{"formula": "CH2CHC(O)CHCHCCH adsorbed on the Mo(110) surface", "xc": "r2SCAN+rVV10//rev-vdW-DF2", "remark": "the same calculation in rev-vdW-DF2 missed its lab check on binding energies", "ΔG_ads (harmonic approximation, 200 °C, 10 Pa) [eV]": -6.36, "ΔG_ads (harmonic approximation, 300 °C, 10 Pa) [eV]": -6.00, "ΔG_ads (harmonic approximation, 400 °C, 10 Pa) [eV]": -5.65}
{"formula": "CH4 adsorbed on Ru(10-11)", "xc": "optB88-vdW//rev-vdW-DF2", "remark": "the same calculation in rev-vdW-DF2 missed its lab check on binding energies", "ΔG_ads (harmonic approximation, 200 °C, 10 Pa) [eV]": 0.65, "ΔG_ads (harmonic approximation, 300 °C, 10 Pa) [eV]": 0.81, "ΔG_ads (harmonic approximation, 400 °C, 10 Pa) [eV]": 0.98}